## ZrMoN2 [P-3m1], +2% uniaxial strain along [0001]
GGA-PBEsol results
volume: 11.0 Å3/atom

## rhombohedral tin silicide (Sn3Si7) [R3m], ε_biax = -1.6% in the (0001) plane
GGA-PBEsol results
calculated band-gap energy: 0.00 eV

## tetragonal palladium arsenide (Pd3As) [I-4], ε_biax = +2% in the (001) plane
GGA-PBEsol results
volume: 15.1 Å3/atom

## orthorhombic tungsten molybdenum sulfide (W3MoS8) [Imm2], -4.5% [100] uniaxial strain, lateral dimensions fixed
PET-MAD-S 1.6+D3(BJ) (machine-learned potential) results
ΔE vs. the undeformed cell: 31.20 meV per atom
σ (uniaxial, tension positive): -12.66 GPa

## Sn3Si4C5Ge2 [Cm]
PW91 results
calculated band-gap energy: 0.00 eV

## rhombohedral lead tin iodide (PbSnI4) [R-3m], ε_biax = +1.5% in the (0001) plane
rev-vdW-DF2 results
length of lattice vector a: 4.594 Å
lattice constant c: 41.66 Å
volumetric mass density: 5.452 g/cm3
average nearest-neighbor distance: 3.236 Å
shortest Sn–neighbor distance in the first coordination shell: 3.219 Å
maximum first-shell Sn–neighbour separation r_max: 3.219 Å

## tetragonal aluminum vanadium oxide (AlVO4) [I-4m2], ε_biax = +1% in the (100) plane
GGA-PBEsol results
remark: doubtful
CBM effective mass: 0.43 mₑ

## CdZnTeSe [R3m], +2.4% shear strain between [1-100] and [0001]
PBE+D3(BJ) results
calculated minimum direct band gap: 0.755 eV

## Ge2SeTe, sheet
HSE06@PBE results
calculated minimum direct band gap: 0.990 eV

## orthorhombic CoAg intermetallic [Cmmm]
EAM (force field) results
volume: 14.3 Å3/atom

## TaSbO5 [Pm]
PET-OMat-S (machine-learned potential) results
incompressibility: 176 GPa

## α-Zn3P2 [P42/nmc], +3% biaxial strain in the (100) plane, other dimensions held
GGA-PBEsol results
ΔE vs. the undeformed cell: 16.22 meV per atom
mean biaxial stress (tension positive): 4.718 GPa

## In4P2AsSb [R3m]
MACE-MPA-0+D3(BJ) (machine-learned potential) results
volume: 28.6 Å3/atom

## monoclinic Sn2HfGeN4 [Cm], +0.75% uniaxial deformation along [100]
GGA-PBE results
maximum first-shell Hf–neighbour separation r_max: 2.094 Å
average strain perpendicular to the loading direction: -0.166 %

## Zr3Ta3In4 [Amm2]
PET-OMat-S (machine-learned potential) results
arithmetic mean of the Voigt and Reuss shear moduli: 58.72 GPa
Hill-averaged Young's modulus: 150.9 GPa

## NaYVO4 [Pbcm]
r²SCAN results
largest atomic spin magnetic moment: 0.950 μ_B

## orthorhombic MoPtNiAl3 intermetallic [Amm2]
PET-OMat-S (machine-learned potential) results
volume: 14.0 Å3/atom

## cubic Mn2CoNi intermetallic [Fm-3m], at 6 gigapascals
GGA-PBEsol results
net magnetic moment μ: 2.23 μ_B/atom

## TiSnSi2O8 [P-4m2], on the lattice of SnSi2GeO8
HSE03 results
calculated minimum direct band gap: 5.435 eV

## trigonal calcium lead antimonide (CaPb2Sb2) [P-3m1]
PET-MAD-S 1.6 (machine-learned potential) results
single-crystal elastic constant C11: 45.91 GPa
single-crystal elastic constant C12: 48.64 GPa
single-crystal elastic constant C13: 25.26 GPa
single-crystal elastic constant C33: 48.56 GPa
single-crystal elastic constant C44: 14.84 GPa

## hexagonal vanadium nickel carbide (V7Ni6C8) [P6/m]
GGA-PBE results
ΔHf: 0.05 eV/atom

## cubic ScNiBi intermetallic [F-43m], fixed YNiBi cell
GGA-PBEsol results
net magnetic moment μ: 0.00 μ_B/atom

## orthorhombic In3GaPAs3 [Pmm2], -1.5% uniaxial deformation along [100]
PET-OMat-S (machine-learned potential) results
volume: 27.2 Å3/atom

## Ag [Fm-3m]
PBE+D3(BJ) results
remark: doubtful
electronic DOS in a window of about ±0.2 eV centered on the Fermi energy: 0.262 states/eV per atom

## LaNiGa2 [Cmmm]
GGA-PBE results
electronic DOS in a window of about ±0.2 eV centered on the Fermi energy: 0.689 states/eV per atom

## orthorhombic hafnium tin sulfide (HfSnS4) [Cmmm]
PET-OMAD-S (machine-learned potential) results
volume: 22.4 Å3/atom

## NaLaZr2O6 [P4/mmm], at 6 GPa
HSE06@PBE results
calculated minimum direct band gap: 5.276 eV

## trigonal Mo2S3Se [P3m1], shear strain of +1.2% between the [11-20] and [0001] directions
r²SCAN results
reciprocal of the direction-averaged inverse hole effective mass: 0.742 mₑ

## monoclinic SnGeGaSb3Te8 [Pm], +1.2% uniaxial deformation along [010]
PBE+D3(BJ) results
calculated band-gap energy: 0.00 eV

## HfZrO4 [P-4m2], +1.5% biaxial strain in the (001) plane
PBE0@PBE results
calculated band-gap energy: 6.72 eV

## rhombohedral Ag5NBr2 [R-3m]
GGA-PBE results
remark: doubtful: it includes the strain energy of another functional's geometry
ΔHf: 0.26 eV/atom

## Ga4Te2SeS, freestanding sheet
HSE06@PBE results
calculated minimum direct band gap: 2.242 eV